1. polar o-HfO₂ co-doped with cation-site Al (3.12%) and anion-site F (1.56%), no applied stress, Hf₃₁AlO₆₃F quasirandom supercell (one configuration), homogeneous reversal via polar-spacer layer interchange: r2SCAN+rVV10 transition-state cell volume normalised by the number of cation sites 34.92 Å³, calculated electronic band gap (at the transition state) 5.5 eV
2. wurtzite GaN with 4.17% Ca and 2.08% Nb on the cation sublattice, 0 GPa, one Ga₄₅Ca₂NbN₄₈ quasirandom supercell, lowest of the unconstrained ferroelectric switching paths found, 48 formula units: r2SCAN+rVV10 transition-state cell volume normalised by the number of cation sites 23.75 Å³, lattice parameter ratio c/a of the transition-state structure 1.641, calculated electronic band gap (at the transition state) 2.0 eV
3. polar orthorhombic (Pca2_1) Hf₀.₅Zr₀.₅O₂, Sn on 6.25% of cation sites, uncompensated O vacancies on 1.56% of O sites, no applied stress, Hf₁₅Zr₁₅Sn₂O₆₃ quasirandom supercell (one configuration), homogeneous reversal via polar-spacer layer interchange: r2SCAN+rVV10 (remark: another path to the same state is lower) transition-state cell volume normalised by the number of cation sites 35.66 Å³, calculated electronic band gap (at the transition state) 3.2 eV
4. tetragonal (P42/nmc) HfO2 with Y on 3.12% of the cation sites, Sc on 3.12% of the cation sites and compensating vacancies on 1.56% of the O sites, stress-free, one quasi-random Hf30YScO63 cell: r2SCAN+rVV10 (remark: the tetragonal cell is distorted, and is tetragonal only on average) volume per cation 33.20 Å³
5. wurtzite Al₀.₇₅Sc₀.₂₅N doped with Be on 18.8% of cation sites and charge-compensated by vacancies on 6.25% of the N sites, zero stress, single Al₂₇Sc₁₂Be₉N₄₅ SQS, homogeneous polarization switching via the nonpolar h-BN-like phase: r2SCAN+rVV10 transition-state cell volume normalised by the number of cation sites 20.76 Å³, lattice parameter ratio c/a of the transition-state structure 1.257, calculated electronic band gap (at the transition state) 1.9 eV
6. In-substituted GaN in the layered hexagonal phase, kept flat, with In at 33.3% cation-site occupancy, film constrained in plane to the (0001) net of the wurtzite phase, equibiaxial strain -3%, alloy modeled by one Ga₃₂In₁₆N₄₈ SQS: r2SCAN+rVV10 volume per cation 26.79 Å³, c/a ratio 1.894, σ_in-plane, mean (+ tensile, − compressive) -11.9 GPa
7. polar o-HfO₂ co-doped on the cation sublattice with Ga (12.5%) and Nb (12.5%), no applied stress, Hf₂₄Ga₄Nb₄O₆₄ quasirandom supercell (one configuration), homogeneous reversal via polar-spacer layer interchange: r2SCAN+rVV10 transition-state cell volume normalised by the number of cation sites 34.08 Å³, calculated electronic band gap (at the transition state) 3.7 eV
8. wurtzite ZnO with 4.17% Na and 4.17% Al on the cation sublattice, unstressed, disorder represented by a single Zn₄₄Na₂Al₂O₄₈ quasirandom cell: r2SCAN+rVV10 volume per cation 23.47 Å³, c/a ratio 1.610, mean internal coordinate u 0.3801
9. Ge:Hf₀.₅Zr₀.₅O₂ in the antipolar Pbca phase, 6.25 cation% Ge, epitaxially strained to the (111) plane of the polar phase at +1% biaxial strain, in its own lowest-energy orientation, single Hf₁₅Zr₁₅Ge₂O₆₄ SQS: r2SCAN+rVV10 volume per cation 33.56 Å³, σ_in-plane, mean (+ tensile, − compressive) 5.8 GPa
10. tin-doped o-HfO₂ (Pbcn), dopant content 25% of cation sites, unstressed, disorder represented by a single Hf₂₄Sn₈O₆₄ quasirandom cell: r2SCAN+rVV10 volume per cation 36.18 Å³
11. wurtzite Al₀.₆₇Sc₀.₃₃N alloyed with B at 8.33% of the cation sites, (0001) film, +3% biaxial strain, one Al₂₈Sc₁₆B₄N₄₈ SQS: r2SCAN+rVV10 volume per cation 22.80 Å³, c/a ratio 1.410, mean internal coordinate u 0.4213, σ_in-plane, mean (+ tensile, − compressive) 7.6 GPa
12. antipolar ZrO₂ (orthorhombic, Pbca, No. 61) with cation-site occupancies of 6.25% Y and 3.12% Si and a compensating O-site vacancy fraction of 1.56%, unstressed, disorder represented by a single Zr₂₉Y₂SiO₆₃ quasirandom cell: r2SCAN+rVV10 volume per cation 33.90 Å³
13. monoclinic (P21/c) ZrO2 with Ga on 12.5% of the cation sites and compensating vacancies on 3.12% of the O sites, clamped to the polar phase's (001) plane at -2% biaxial strain, in its own lowest orientation, one quasi-random Zr28Ga4O62 cell: r2SCAN+rVV10 volume per cation 33.50 Å³, σ_in-plane, mean (+ tensile, − compressive) -6.2 GPa
14. non-polar orthorhombic (Pbcn) HfO2 with Zr on 25% of the cation sites, with the dopants filling adjacent cation planes in turn, normal to the polar phase's c axis, stress-free, Hf24Zr8O64 cell: r2SCAN+rVV10 volume per cation 36.58 Å³
15. wurtzite Ga₀.₇₅Sc₀.₂₅N alloyed with Gd at 2.08% of the cation sites, zero stress, single Ga₃₅Sc₁₂GdN₄₈ SQS, homogeneous polarization switching via the nonpolar h-BN-like phase: r2SCAN+rVV10 (remark: 4f levels left out) transition-state cell volume normalised by the number of cation sites 23.34 Å³, lattice parameter ratio c/a of the transition-state structure 1.334, calculated electronic band gap (at the transition state) 1.9 eV
16. Sr-doped monoclinic ZrO₂ (P21/c) with Sr on 6.25% of cation sites and charge-compensating vacancies on 3.12% of O sites, epitaxially strained to the (001) plane of the polar phase at 0% biaxial strain, in its own lowest-energy orientation, single Zr₃₀Sr₂O₆₂ SQS: r2SCAN+rVV10 volume per cation 35.30 Å³, σ_in-plane, mean (+ tensile, − compressive) -1.0 GPa
17. layered hexagonal polymorph of GaN (kept unbuckled) with scandium on 16.7% of all metal sites (those of one basal plane filled before the adjacent plane is started), Ga₄₀Sc₈N₄₈ supercell, zero stress: r2SCAN+rVV10 volume per cation 22.71 Å³, c/a ratio 1.342
18. Sc-doped monoclinic HfO₂ (P21/c) with Sc on 6.25% of cation sites and charge-compensating vacancies on 1.56% of O sites, epitaxially strained to the (111) plane of the polar phase at +3% biaxial strain, in its own lowest-energy orientation, single Hf₃₀Sc₂O₆₃ SQS: r2SCAN+rVV10 volume per cation 33.60 Å³, σ_in-plane, mean (+ tensile, − compressive) 0.2 GPa
19. wurtzite GaN alloyed with B at 6.25% of the cation sites, unstressed, disorder represented by a single Ga₄₅B₃N₄₈ quasirandom cell: r2SCAN+rVV10 volume per cation 21.80 Å³, c/a ratio 1.630, mean internal coordinate u 0.3766
20. wurtzite GaN doped with Zn on 18.8% of cation sites and charge-compensated by vacancies on 6.25% of the N sites, 0 GPa, one Ga₃₉Zn₉N₄₅ quasirandom supercell, lowest of the unconstrained ferroelectric switching paths found, 48 formula units: r2SCAN+rVV10 transition-state cell volume normalised by the number of cation sites 23.82 Å³, lattice parameter ratio c/a of the transition-state structure 1.645, calculated electronic band gap (at the transition state) 0.9 eV
21. wurtzite Al0.75Sc0.25N with C on 2.08% of the anion sites and O on 2.08% of the anion sites, stress-free, one quasi-random Al36Sc12CN46O cell: r2SCAN+rVV10 volume per cation 22.44 Å³, c/a ratio 1.540, mean internal coordinate u 0.3940
22. wurtzite Ga₀.₇₅Sc₀.₂₅N alloyed with Y at 2.08% of the cation sites, zero stress, single Ga₃₅Sc₁₂YN₄₈ SQS, homogeneous polarization switching via the nonpolar h-BN-like phase: r2SCAN+rVV10 transition-state cell volume normalised by the number of cation sites 23.30 Å³, lattice parameter ratio c/a of the transition-state structure 1.333, calculated electronic band gap (at the transition state) 1.9 eV
23. B1-phase AlN with Si occupying 18.8% of the cation sites and 6.25% of the cation sites vacant for charge compensation, unstressed, disorder represented by a single Al₃₆Si₉N₄₈ quasirandom cell: r2SCAN+rVV10 volume per cation 16.06 Å³
24. wurtzite AlN with Sc on 8.33% of the cation sites, (0001) film at -2% biaxial strain, one quasi-random Al44Sc4N48 cell, uniform polarization reversal through the layered hexagonal structure: r2SCAN+rVV10 transition-state cell volume normalised by the number of cation sites 18.60 Å³, lattice parameter ratio c/a of the transition-state structure 1.472, calculated electronic band gap (at the transition state) 3.1 eV
25. wurtzite GaN with 16.7% Be and 16.7% Sn on the cation sublattice, 0 GPa, one Ga₃₂Be₈Sn₈N₄₈ quasirandom supercell, lowest of the unconstrained ferroelectric switching paths found, 48 formula units: r2SCAN+rVV10 transition-state cell volume normalised by the number of cation sites 23.07 Å³, lattice parameter ratio c/a of the transition-state structure 1.646, calculated electronic band gap (at the transition state) 1.4 eV
26. polar o-phase of ZrO₂ (Pca2₁), (111) film, ε_xx = ε_yy = 0%, lowest unconstrained switching pathway found, 32 f.u. switched: r2SCAN+rVV10 transition-state cell volume normalised by the number of cation sites 33.99 Å³, calculated electronic band gap (at the transition state) 4.7 eV
27. HfO₂ in the polar orthorhombic Pca2_1 structure with Zr replacing 75% of the cations, the dopants filling adjacent (001) cation planes of the polar phase in turn, Zr₂₄Hf₈O₆₄ supercell, zero stress: r2SCAN+rVV10 volume per cation 33.69 Å³, mean polar displacement of the anions from their fluorite sites 0.288 Å
28. polar orthorhombic (Pca21) ZrO2 with Sb on 12.5% of the cation sites and compensating vacancies on 3.12% of the O sites, stress-free, one quasi-random Zr28Sb4O62 cell, uniform polarization reversal with oxygen crossing the cation planes, through Pbcm: r2SCAN+rVV10 transition-state cell volume normalised by the number of cation sites 33.76 Å³, calculated electronic band gap (at the transition state) 2.3 eV
29. B-doped polar orthorhombic Hf₀.₅Zr₀.₅O₂ (Pca2₁) with B on 6.25% of cation sites and charge-compensating vacancies on 1.56% of O sites, zero stress, one Hf₁₅Zr₁₅B₂O₆₃ SQS supercell, coherent switching path through the t-phase: r2SCAN+rVV10 (remark: the tetragonal structure is distorted) transition-state cell volume normalised by the number of cation sites 33.69 Å³, calculated electronic band gap (at the transition state) 4.5 eV
30. wurtzite Al0.75Sc0.25N with Y on 8.33% of the cation sites, stress-free, one quasi-random Al32Sc12Y4N48 cell, lowest unconstrained path found for polarization reversal in 48 formula units: r2SCAN+rVV10 transition-state cell volume normalised by the number of cation sites 23.77 Å³, lattice parameter ratio c/a of the transition-state structure 1.516, calculated electronic band gap (at the transition state) 3.1 eV
31. polar orthorhombic (Pca21) Hf0.5Zr0.5O2 with Ga on 3.12% of the cation sites, Sc on 3.12% of the cation sites and compensating vacancies on 1.56% of the O sites, stress-free, one quasi-random Hf15Zr15GaScO63 cell, uniform polarization reversal through the tetragonal structure: r2SCAN+rVV10 transition-state cell volume normalised by the number of cation sites 33.52 Å³, calculated electronic band gap (at the transition state) 4.1 eV
32. layered hexagonal (held flat) Al0.67Sc0.33N with Lu on 16.7% of the cation sites, stress-free, one quasi-random Al24Sc16Lu8N48 cell: r2SCAN+rVV10 volume per cation 23.77 Å³, c/a ratio 1.259